DFT results

## CaCu5-type YCu₅ in P6/mmm, #191, monocrystalline, zero surface specularity, mean over crystallographic orientations
RPBE + a Boltzmann size-effect model results
remark: not checked against measurements; its bulk resistivity comes from a calculation that missed its lab check
thin-film resistivity at 295 K (5 nm thick): 22.6 μΩ cm
thin-film resistivity at 295 K (10 nm thick): 16.9 μΩ cm
thin-film resistivity at 295 K (20 nm thick): 13.9 μΩ cm
thin-film resistivity at 295 K (50 nm thick): 12.2 μΩ cm

## LuPd₂Si₂ in I4/mmm, #139, (100) surface orientation, in-plane transport direction orthogonal to [010], no grain boundaries, purely diffuse surface scattering
r²SCAN + a Boltzmann size-effect model results
remark: not checked against measurements; its bulk resistivity comes from a calculation that missed its lab check
thin-film resistivity at 295 K (5 nm thick): 14.7 μΩ cm
thin-film resistivity at 295 K (10 nm thick): 12.1 μΩ cm
thin-film resistivity at 295 K (20 nm thick): 10.7 μΩ cm

## CaNiN in P4₂/mmc, #131, (001) surface orientation, in-plane transport direction orthogonal to [100], no grain boundaries, purely diffuse surface scattering
r²SCAN + a Boltzmann size-effect model results
remark: not checked against measurements; its bulk resistivity comes from a calculation that missed its lab check
thin-film resistivity at 295 K (5 nm thick): 3.61 μΩ cm
thin-film resistivity at 295 K (10 nm thick): 3.18 μΩ cm
thin-film resistivity at 295 K (20 nm thick): 2.94 μΩ cm

## CsCl-type RuGa, monocrystalline, zero surface specularity, mean over crystallographic orientations
r²SCAN + a Boltzmann size-effect model results
remark: not checked against measurements; its bulk resistivity comes from a calculation that missed its lab check
thin-film resistivity at 295 K (5 nm thick): 16.1 μΩ cm
thin-film resistivity at 295 K (10 nm thick): 13.1 μΩ cm
thin-film resistivity at 295 K (20 nm thick): 11.6 μΩ cm
thin-film resistivity at 295 K (50 nm thick): 10.8 μΩ cm

## AlB2-type VB2 in P6/mmm, (10-11) top surface, current along [-12-10], single crystal with fully diffuse surfaces
r²SCAN + a Boltzmann size-effect model results
remark: not checked against measurements; its bulk resistivity comes from a calculation that missed its lab check
thin-film resistivity at 295 K (5 nm thick): 17.0 μΩ cm
thin-film resistivity at 295 K (10 nm thick): 13.0 μΩ cm
thin-film resistivity at 295 K (20 nm thick): 10.9 μΩ cm

## Y2Rh3Ge in R-3m, (10-11) top surface, current in that plane and perpendicular to [01-1-1], single crystal with fully diffuse surfaces
r²SCAN + a Boltzmann size-effect model results
remark: not checked against measurements; its bulk resistivity comes from a calculation that missed its lab check
thin-film resistivity at 295 K (5 nm thick): 52.7 μΩ cm
thin-film resistivity at 295 K (10 nm thick): 43.0 μΩ cm
thin-film resistivity at 295 K (20 nm thick): 38.1 μΩ cm

## Hf2Si in I4/mcm, (101) top surface, current along [11-1], single crystal with fully diffuse surfaces
r²SCAN + a Boltzmann size-effect model results
remark: not checked against measurements; its bulk resistivity comes from a calculation that missed its lab check
thin-film resistivity at 295 K (5 nm thick): 64.4 μΩ cm
thin-film resistivity at 295 K (10 nm thick): 47.1 μΩ cm
thin-film resistivity at 295 K (20 nm thick): 37.7 μΩ cm

## B2 CuZn, J ∥ [100] on (001), single crystal, Fuchs-Sondheimer-type diffuse surfaces with p = 0
r²SCAN + a Boltzmann size-effect model results
remark: not checked against measurements; its bulk resistivity comes from a calculation that missed its lab check
thin-film resistivity at 295 K (5 nm thick): 10.6 μΩ cm
thin-film resistivity at 295 K (10 nm thick): 7.42 μΩ cm
thin-film resistivity at 295 K (20 nm thick): 5.67 μΩ cm

## CaNi₂Si in P6₃/mmc, #194, J ∥ [112̄0] on (0001), single crystal, Fuchs-Sondheimer-type diffuse surfaces with p = 0
r²SCAN + a Boltzmann size-effect model results
remark: not checked against measurements; its bulk resistivity comes from a calculation that missed its lab check
thin-film resistivity at 295 K (5 nm thick): 11.6 μΩ cm
thin-film resistivity at 295 K (10 nm thick): 10.2 μΩ cm
thin-film resistivity at 295 K (20 nm thick): 9.29 μΩ cm

## Pd₅ZnP in P4/mmm, #123, J ∥ [010] on (100), single crystal, Fuchs-Sondheimer-type diffuse surfaces with p = 0
r²SCAN + a Boltzmann size-effect model results
remark: not checked against measurements; its bulk resistivity comes from a calculation that missed its lab check
thin-film resistivity at 295 K (5 nm thick): 24.0 μΩ cm
thin-film resistivity at 295 K (10 nm thick): 18.9 μΩ cm
thin-film resistivity at 295 K (20 nm thick): 16.0 μΩ cm

## fluorite-type AuAl₂, J ∥ [110] on (001), single crystal, Fuchs-Sondheimer-type diffuse surfaces with p = 0
r²SCAN + a Boltzmann size-effect model results
remark: not checked against measurements; its bulk resistivity comes from a calculation that missed its lab check
thin-film resistivity at 295 K (5 nm thick): 15.1 μΩ cm
thin-film resistivity at 295 K (10 nm thick): 11.1 μΩ cm
thin-film resistivity at 295 K (20 nm thick): 8.63 μΩ cm

## CrB-type HfAl in Cmcm, #63, J ∥ [101̄] on (101), single crystal, Fuchs-Sondheimer-type diffuse surfaces with p = 0
r²SCAN + a Boltzmann size-effect model results
remark: not checked against measurements; its bulk resistivity comes from a calculation that missed its lab check
thin-film resistivity at 295 K (5 nm thick): 51.3 μΩ cm
thin-film resistivity at 295 K (10 nm thick): 39.5 μΩ cm
thin-film resistivity at 295 K (20 nm thick): 33.5 μΩ cm

## YNi₄B in P6/mmm, #191, monocrystalline, zero surface specularity, mean over crystallographic orientations
PBEsol + a Boltzmann size-effect model results
remark: not checked against measurements; its bulk resistivity comes from a calculation that missed its lab check
thin-film resistivity at 295 K (5 nm thick): 42.0 μΩ cm
thin-film resistivity at 295 K (10 nm thick): 32.2 μΩ cm
thin-film resistivity at 295 K (20 nm thick): 27.0 μΩ cm
thin-film resistivity at 295 K (50 nm thick): 23.9 μΩ cm

## NiAs-type RhTe, J ∥ [1̄21̄0] on (101̄0), single crystal, Fuchs-Sondheimer-type diffuse surfaces with p = 0
r²SCAN + a Boltzmann size-effect model results
remark: not checked against measurements; its bulk resistivity comes from a calculation that missed its lab check
thin-film resistivity at 295 K (5 nm thick): 37.7 μΩ cm
thin-film resistivity at 295 K (10 nm thick): 32.9 μΩ cm
thin-film resistivity at 295 K (20 nm thick): 30.4 μΩ cm

## half-Heusler MgNiBi in F-43m, (001) top surface, current in that plane and perpendicular to [110], single crystal with fully diffuse surfaces
r²SCAN + a Boltzmann size-effect model results
remark: not checked against measurements; its bulk resistivity comes from a calculation that missed its lab check
thin-film resistivity at 295 K (5 nm thick): 20.6 μΩ cm
thin-film resistivity at 295 K (10 nm thick): 15.6 μΩ cm
thin-film resistivity at 295 K (20 nm thick): 12.7 μΩ cm

## YRh₂Si₂ in I4/mmm, #139, monocrystalline, zero surface specularity, mean over crystallographic orientations
PBEsol + a Boltzmann size-effect model results
remark: not checked against measurements; its bulk resistivity comes from a calculation that missed its lab check
thin-film resistivity at 295 K (5 nm thick): 36.0 μΩ cm
thin-film resistivity at 295 K (10 nm thick): 27.7 μΩ cm
thin-film resistivity at 295 K (20 nm thick): 23.2 μΩ cm
thin-film resistivity at 295 K (50 nm thick): 20.5 μΩ cm

## YPd₂Si₂ in I4/mmm, #139, monocrystalline, zero surface specularity, mean over crystallographic orientations
r²SCAN + spin-orbit coupling + a Boltzmann size-effect model results
remark: not checked against measurements; its bulk resistivity comes from a calculation that missed its lab check
thin-film resistivity at 295 K (5 nm thick): 29.8 μΩ cm
thin-film resistivity at 295 K (10 nm thick): 23.4 μΩ cm
thin-film resistivity at 295 K (20 nm thick): 20.0 μΩ cm
thin-film resistivity at 295 K (50 nm thick): 18.1 μΩ cm

## Ca₂MgPt₂ in Immm, #71, (111) surface orientation, in-plane transport direction orthogonal to [11̄0], no grain boundaries, purely diffuse surface scattering
r²SCAN + a Boltzmann size-effect model results
remark: not checked against measurements; its bulk resistivity comes from a calculation that missed its lab check
thin-film resistivity at 295 K (5 nm thick): 31.7 μΩ cm
thin-film resistivity at 295 K (10 nm thick): 22.1 μΩ cm
thin-film resistivity at 295 K (20 nm thick): 16.9 μΩ cm

## orthorhombic Ni₂Si, (111) surface orientation, in-plane transport direction orthogonal to [11̄0], no grain boundaries, purely diffuse surface scattering
r²SCAN + a Boltzmann size-effect model results
remark: not checked against measurements; its bulk resistivity comes from a calculation that missed its lab check
thin-film resistivity at 295 K (5 nm thick): 32.6 μΩ cm
thin-film resistivity at 295 K (10 nm thick): 26.2 μΩ cm
thin-film resistivity at 295 K (20 nm thick): 22.9 μΩ cm

## Pt2CdZn in P4/mmm, (111) top surface, current in that plane and perpendicular to [1-10], single crystal with fully diffuse surfaces
r²SCAN + a Boltzmann size-effect model results
remark: not checked against measurements; its bulk resistivity comes from a calculation that missed its lab check
thin-film resistivity at 295 K (5 nm thick): 11.2 μΩ cm
thin-film resistivity at 295 K (10 nm thick): 7.32 μΩ cm
thin-film resistivity at 295 K (20 nm thick): 5.13 μΩ cm

## Rh2Si in Pnma, (010) top surface, current in that plane and perpendicular to [100], single crystal with fully diffuse surfaces
r²SCAN + a Boltzmann size-effect model results
remark: not checked against measurements; its bulk resistivity comes from a calculation that missed its lab check
thin-film resistivity at 295 K (5 nm thick): 50.6 μΩ cm
thin-film resistivity at 295 K (10 nm thick): 46.2 μΩ cm
thin-film resistivity at 295 K (20 nm thick): 44.1 μΩ cm

## CaNi2Ge2 in I4/mmm, (111) top surface, current in that plane and perpendicular to [1-10], single crystal with fully diffuse surfaces
r²SCAN + a Boltzmann size-effect model results
remark: not checked against measurements; its bulk resistivity comes from a calculation that missed its lab check
thin-film resistivity at 295 K (5 nm thick): 27.2 μΩ cm
thin-film resistivity at 295 K (10 nm thick): 21.6 μΩ cm
thin-film resistivity at 295 K (20 nm thick): 18.9 μΩ cm

## Nb3Be2 in P4/mbm, averaged over orientations, single crystal with fully diffuse surfaces
PBEsol + a Boltzmann size-effect model results
remark: not checked against measurements; its bulk resistivity comes from a calculation that missed its lab check
thin-film resistivity at 295 K (5 nm thick): 50.9 μΩ cm
thin-film resistivity at 295 K (10 nm thick): 45.9 μΩ cm
thin-film resistivity at 295 K (20 nm thick): 43.6 μΩ cm
thin-film resistivity at 295 K (50 nm thick): 42.3 μΩ cm

## D022 Al₃V, (110) surface orientation, in-plane transport direction orthogonal to [11̄1], no grain boundaries, purely diffuse surface scattering, D0_22-ordered tetragonal phase
r²SCAN + a Boltzmann size-effect model results
remark: not checked against measurements; its bulk resistivity comes from a calculation that missed its lab check
thin-film resistivity at 295 K (5 nm thick): 128 μΩ cm
thin-film resistivity at 295 K (10 nm thick): 87.6 μΩ cm
thin-film resistivity at 295 K (20 nm thick): 63.6 μΩ cm

## LiPtGa2 in Fm-3m, (001) top surface, current in that plane and perpendicular to [110], single crystal with fully diffuse surfaces
r²SCAN + a Boltzmann size-effect model results
remark: not checked against measurements; its bulk resistivity comes from a calculation that missed its lab check
thin-film resistivity at 295 K (5 nm thick): 21.7 μΩ cm
thin-film resistivity at 295 K (10 nm thick): 16.4 μΩ cm
thin-film resistivity at 295 K (20 nm thick): 13.4 μΩ cm

## Au₂TiAl in Fm3̄m, #225, J ∥ [110] on (001), single crystal, Fuchs-Sondheimer-type diffuse surfaces with p = 0
RPBE + a Boltzmann size-effect model results
remark: not checked against measurements; its bulk resistivity comes from a calculation that missed its lab check; the lattice has imaginary phonons at 295 K in one or more functionals
thin-film resistivity at 295 K (5 nm thick): 63.0 μΩ cm
thin-film resistivity at 295 K (10 nm thick): 57.0 μΩ cm
thin-film resistivity at 295 K (20 nm thick): 54.1 μΩ cm

## Ag₂ScAl in Fm3̄m, #225, monocrystalline, zero surface specularity, mean over crystallographic orientations
r²SCAN + spin-orbit coupling + a Boltzmann size-effect model results
remark: not checked against measurements; its bulk resistivity comes from a calculation that missed its lab check
thin-film resistivity at 295 K (5 nm thick): 32.3 μΩ cm
thin-film resistivity at 295 K (10 nm thick): 25.0 μΩ cm
thin-film resistivity at 295 K (20 nm thick): 21.1 μΩ cm
thin-film resistivity at 295 K (50 nm thick): 19.0 μΩ cm

## L21 Cu₂ZrAl, J ∥ [101̄] on (111), single crystal, Fuchs-Sondheimer-type diffuse surfaces with p = 0
r²SCAN + a Boltzmann size-effect model results
remark: not checked against measurements; its bulk resistivity comes from a calculation that missed its lab check
thin-film resistivity at 295 K (5 nm thick): 31.5 μΩ cm
thin-film resistivity at 295 K (10 nm thick): 23.8 μΩ cm
thin-film resistivity at 295 K (20 nm thick): 20.0 μΩ cm

## AlB2-type MgB₂ in P6/mmm, #191, (112̄0) surface orientation, in-plane transport direction orthogonal to [0001], no grain boundaries, purely diffuse surface scattering
r²SCAN + a Boltzmann size-effect model results
remark: not checked against measurements; its bulk resistivity comes from a calculation that missed its lab check
thin-film resistivity at 295 K (5 nm thick): 13.3 μΩ cm
thin-film resistivity at 295 K (10 nm thick): 10.3 μΩ cm
thin-film resistivity at 295 K (20 nm thick): 8.47 μΩ cm

## bcc W, (110) surface orientation, in-plane transport direction orthogonal to [11̄1], no grain boundaries, purely diffuse surface scattering
r²SCAN + a Boltzmann size-effect model results
thin-film resistivity at 295 K (5 nm thick): 10.5 μΩ cm
thin-film resistivity at 295 K (10 nm thick): 8.14 μΩ cm
thin-film resistivity at 295 K (20 nm thick): 6.70 μΩ cm

## β-LiAl, J ∥ [110] on (001), single crystal, Fuchs-Sondheimer-type diffuse surfaces with p = 0
r²SCAN + a Boltzmann size-effect model results
remark: not checked against measurements; its bulk resistivity comes from a calculation that missed its lab check
thin-film resistivity at 295 K (5 nm thick): 80.1 μΩ cm
thin-film resistivity at 295 K (10 nm thick): 61.4 μΩ cm
thin-film resistivity at 295 K (20 nm thick): 50.4 μΩ cm

## Li₂AuIn in F4̄3m, #216, monocrystalline, zero surface specularity, mean over crystallographic orientations
r²SCAN + spin-orbit coupling + a Boltzmann size-effect model results
remark: not checked against measurements; its bulk resistivity comes from a calculation that missed its lab check
thin-film resistivity at 295 K (5 nm thick): 18.7 μΩ cm
thin-film resistivity at 295 K (10 nm thick): 14.1 μΩ cm
thin-film resistivity at 295 K (20 nm thick): 11.7 μΩ cm
thin-film resistivity at 295 K (50 nm thick): 10.2 μΩ cm